[r2SCAN] MgScSe2I (I-4m2), at 1.5 GPa: lowest zone-centre optic mode frequency (negative when imaginary) = 42.63 cm-1
[PBE] WVO₄ (P2/m): calculated Eg = 0.0 eV
[PBE0@PBE] ordered InTe₀.₅Se₀.₅ (Cm), +1.12% shear strain between [001] and [010]: calculated min. direct gap = 1.445 eV
[SevenNet-l3i5 (machine-learned potential)] In₂GeSiO₇ (Cm), +1.2% biaxial strain in the (001) plane: E(ε) − E(0) = 1.812 meV/atom, ⟨σ∥⟩ (tension positive) = 1.881 GPa
[rVV10] ordered Sn₀.₅Ge₀.₅S (Pmn2₁), at 2 GPa: maximum first-shell S–neighbour separation r_max = 2.681 Å, volume strain εV = -5.351 %
[PBE] WMo2Se6 (P3m1) (remark: doubtful: it includes the strain energy of another functional's geometry): E_form = -0.6 eV atom⁻¹
[PBE] ordered Sb₀.₅As₁.₅In (P6̄m2): E_form = 0.1 eV atom⁻¹
[LAK] HfNbN₂ (R3̄m): density of states within about 0.2 eV of the Fermi energy = 0.318 states/eV per atom, avg. Fermi velocity vF = 8.464 10⁵ m/s
[PBE] rock salt titanium(III) nitride (Fm3̄m), -0.75% biaxial strain in the (110) plane: lowest zone-centre optic mode frequency (negative when imaginary) = 509.6 cm-1
[PBEsol] manganese metagermanate (MnGeO₃) (R3c), at 10 GPa (remark: not the ground state): highest spin moment of any atom = 4.323 μB; vs lab value: MnGeO3 (orthopyroxene (enstatite type), Pbca) at ambient pressure: ordered moment = 4.04 μB (for Mn, 4.2 K, second Mn sublattice, neutron diffraction)
[PET-OMAD-S (machine-learned potential)] cubic tungstia, -2% uniaxial strain along [110] (remark: without LO-TO splitting): highest Γ-point phonon frequency = 614 cm-1
[PBE+D2] Ge₂PBr, isolated sheet: VBM depth below vacuum = 5.3 eV